DFT results

- YScIn2N4 (space group P4/mmm, tetragonal): r²SCAN (remark: doubtful) hole mass (harmonic mean over directions) 0.606 m_e
- KCdP (space group P-6m2, hexagonal): LDA hole mass (harmonic mean over directions) 0.197 m_e
- Li2MgZnSb2 (space group P-4m2, tetragonal): BEEF-vdW hole mass (harmonic mean over directions) 0.161 m_e
- Cs2KMoBr3F3 (space group Fmm2, orthorhombic): PBEsol (remark: doubtful) hole mass (harmonic mean over directions) 5.498 m_e